Computed values

normal In-O bond near the interface of a-Al2O3 on a-InGaZnO4, 2.0 Å into the amorphous InGaZnO4 from interface 1, total charge 0, reaction: In-O + NH3 → In-NH2 + H-O by RPBE (remark: one path at one site in one model; the bonds that change differ from those named; an end point may not be fully relaxed; the path dips below its end; not checked against measurements) → energy of the reaction-path end point relative to the neutral site and NH3 at infinite separation 1.48 eV